{"compound": "Al2GaN3", "space_group": "P3m1", "system": "Mg substituting for Al (site 1 of 4), 1 in 16", "method": "DFT-r2SCAN", "remark": "doubtful: the moment doesn't fit the electron count, so bands are partly filled on this k-mesh", "total spin magnetic moment of the cell [μB]": 0.727, "highest spin moment of any atom [μB]": 0.133}
{"compound": "TaGeSi", "space_group": "C2, monoclinic", "system": "(001) facet, 20.0-Å-thick slab", "method": "PET-OMat-S (machine-learned potential)", "E_surf [J/m^2]": 1.67}